crystal; space group; functional; calculated minimum direct band gap [eV]
ordered CsGaSe0.5Te1.5; C2, No. 5; r2SCAN; 1.775